{"compound": "ordered AlTa₀.₅Nb₀.₅O₄", "space_group": "Immm", "method": "HSE06@PBE", "theoretical energy band gap [eV]": 3.56}
{"compound": "W₃GeSi₅", "space_group": "Fmm2", "system": "(010) face, 13.7 Å slab", "method": "PBEsol", "average nearest-neighbor distance [Å]": 2.542, "height difference between the highest and lowest nuclei in the film [Å]": 11.56, "shortest interatomic distance [Å]": 2.499}
{"compound": "CuAu-type NaBi", "system": "(110) face, 7.2 Å slab", "method": "PET-OMAD-S (machine-learned potential)", "surface formation energy [J/m2]": 0.43}
{"compound": "ordered GaSe₀.₅S₀.₅", "space_group": "P-6m2", "system": "Cd_{Ga} center (next to 1 Ga and 3 S), 1/16 substitution", "method": "optB88-vdW", "theoretical widest band gap in the vicinity of the Fermi level [eV]": 0.726, "theoretical gap between the highest occupied and lowest unoccupied levels [eV]": 0.000}
{"compound": "rock-salt SrTe", "system": "As_{Te} center, 1/16 substitution", "method": "PBE", "lattice parameter a [Å]": 6.694, "avg. dopant–NN distance (6 neighbors) [Å]": 3.230, "lattice volume change on a per-atom basis [%]": -1.043}
{"compound": "Sc6FeSb2", "space_group": "P-62m", "system": "Ge substituting for Sb, 1 in 6", "method": "PBEsol", "lattice parameter a [Å]": 7.508, "lattice constant c [Å]": 3.842, "avg. dopant–NN distance (9 neighbors) [Å]": 2.915, "lattice volume change on a per-atom basis [%]": -1.355}
{"compound": "W3MoSSe7", "space_group": "P3m1", "method": "PBEsol", "theoretical widest band gap in the vicinity of the Fermi level [eV]": 0.823, "theoretical gap between the highest occupied and lowest unoccupied levels [eV]": 0.823}
{"compound": "SnGeSi₄O₁₂", "space_group": "C2", "method": "SevenNet-l3i5 (machine-learned potential)", "compression modulus [GPa]": 33}